{"formula": "CsCr(AsO₄)₂", "sg": "C2/m", "xc": "r2SCAN+U shifted to the HSE06 gap", "long-wavelength index of refraction": 2.37, "optical permittivity ε_opt": 5.60, "refractive index at a wavelength of 589 nm": 2.06, "optical birefringence (λ → ∞)": 0.250, "refractive-index anisotropy at 589 nm": 1.186, "direct absorption edge (α = 1 μm⁻¹) [eV]": 1.33}
{"formula": "NiCo₂SiO₄", "sg": "Cm", "xc": "r2SCAN+U shifted to the HSE06 gap", "long-wavelength index of refraction": 2.21, "optical permittivity ε_opt": 4.88, "refractive index at a wavelength of 589 nm": 2.56, "optical birefringence (λ → ∞)": 0.177, "refractive-index anisotropy at 589 nm": 0.414, "direct absorption edge (α = 1 μm⁻¹) [eV]": 2.33}